First-principles data

Sr6YAl(BO3)6 in #148 by r2SCAN → effective hole mass mh* along the direction of smallest mass 13.93 mₑ, maximum eigenvalue of the hole effective-mass tensor 21.52 mₑ, hole density-of-states effective mass 20.00 mₑ, splitting between the top two valence bands at the VBM 0.11 eV, smallest separation ΔE_min to the next band for near-edge hole states 0.00 eV, magnitude of the exchange splitting of the valence band edge 0.00 eV